Computed values

HSE predicts that Fe2AuBr8 in C2/m has a maximum absolute local magnetic moment on Fe (atomic-sphere integration) of 3.87 Bohr magnetons, a maximum absolute local magnetic moment on Au (atomic-sphere integration) of 0.34 Bohr magnetons and a maximum absolute local magnetic moment on Br (atomic-sphere integration) of 0.17 Bohr magnetons.
HSE predicts that KReOBr4 in C2/m has a maximum absolute local magnetic moment on Re (atomic-sphere integration) of 0.84 Bohr magnetons.